First-principles data

tetragonal Br2Cl2Cs2Pb (I4/mmm, tetragonal); optB88-vdW; atomic volume: 40 Å³ per atom
Ta2CS2 (C2/m); HSE06+D3(BJ); atomic volume: 15 Å³ per atom
Lu2GeTe (I-42d); PBEsol; atomic volume: 35 Å³ per atom
FrNa2Li3P2 (R-3m); PBEsol; atomic volume: 24 Å³ per atom